With r²SCAN, we obtain for Ti5Mo4Al (P4/mmm, no. 123) an average DOS within approximately ±0.2 eV of the Fermi level of 1.290 states/eV per atom.